tetragonal Al3CuAg (110) surface (#107), 11.9 Å slab by rev-vdW-DF2 => calculated band gap 0.0 eV
CaRhSb2 (R3m) by r2SCAN+rVV10 => density of states within about 0.2 eV of the Fermi level 0.383 states/eV per atom, mean Fermi velocity 5.252 10⁵ m/s
triclinic Sn3Au5In6Ag (#1), neutral Sn on the Au site (Sn(Au)) (next to 1 Ag, 6 In and 1 Sn), 30-atom supercell, elemental reference states by r2SCAN+D3(BJ)-ATM (remark: doubtful: it includes the strain energy of another functional's geometry) => formation energy 1.1 eV
Co4Ni (C2/m), (100) surface, 3.5 Å film by GGA-PBEsol => surface energy 2.8 J/m²
trigonal Al3Cu2RhHf3 (#157) by GGA-PBEsol => density of states within about 0.4 eV of the Fermi level 0.650 states/eV per atom
monoclinic AgPd8Te2 (110) surface (#12), 7.8 Å slab by GGA-PBEsol => work function 4.6 eV
tetragonal Ir2CoCr (#123) by MACE-MPA-0 (machine-learned potential) => bulk modulus 280 GPa
triclinic Sn8Ge2S9Se (#1), neutral Sn on the Ge site (Sn(Ge)) (next to 5 S and 1 Se), supercell of 40 atoms by HSE (remark: doubtful: the k-points may have missed a band edge, or a crossing of bands) => calculated gap between filled and empty levels 0.148 eV